slab model of the orthorhombic Pca21 Hf0.5Zr0.5O2 (001) surface (free-standing, 8 cation layers), P along c, Hf and Zr ordered on alternate planes, 1×2 in-plane supercell, transfer of 1 O²⁻ per 53 Å² from the negative side to the positive side
functional: one-shot HSE06 on r2SCAN+rVV10 orbitals and geometries
remark: this method missed its lab check; the k-mesh can miss a band edge
depth of the bulk valence band maximum below the vacuum level of the positive polar face: 8.24 eV
ionization energy from the bulk VBM at the negative polar surface: 8.66 eV

slab model of the orthorhombic Pca21 ZrO2 (001) surface (free-standing, 6 cation layers), polar axis c, with 2 × (O added as a peroxide) on each face per 27 Å² cell, faces named by its polarization as cut
functional: r2SCAN+rVV10
remark: not checked against measurements; the film left that phase as it relaxed, and what it became depends on the search; the k-mesh can miss a band edge
ionization energy (IE) of the surface toward which the polarization points: 7.66 eV
E_vac − E_VBM at the negative polar surface: 7.66 eV
E_vac − E_CBM at the positive polar face: 4.38 eV
electron affinity (negative polarization face): 4.39 eV
computed VBM–CBM gap (counting any surface states): 3.3 eV

freestanding corundum-type Al2O3 (α phase, R-3c) nanosheet with (10-10) faces and a thickness of 4 cation layers, clean slab, indexed to a 4.8 × 4.8 × 13.0 Å bulk cell
functional: one-shot HSE06 on r2SCAN+rVV10 orbitals and geometries
remark: not checked against measurements; the film left that phase as it relaxed, and what it became depends on the search; the k-mesh can miss a band edge
two-surface average ionization energy (IE): 8.07 eV
average electron affinity (EA) of the top and bottom surfaces: 2.84 eV
computed VBM–CBM gap (counting any surface states): 5.2 eV

unsupported (011) nanosheet comprising 8 cationic layers of m-HfO2 (P21/c), 3 substitutional (NH)_O per 37 Å² of each surface
functional: one-shot HSE06 on r2SCAN+rVV10 orbitals and geometries
remark: not checked against measurements; sensitive to the arrangement of H; the k-mesh can miss a band edge
two-surface average ionization energy (IE): 5.97 eV
average electron affinity (EA) of the top and bottom surfaces: 1.17 eV
computed VBM–CBM gap (counting any surface states): 4.8 eV

anatase TiO2 (001) (bulk I41/amd, free-standing slab, 6 cation layers), -2% equibiaxial strain, adsorbate-free
functional: r2SCAN+rVV10
remark: the same calculation in HSE06 missed its lab check; the k-mesh can miss a band edge
bulk-referenced ionization potential (average of the two surfaces): 7.45 eV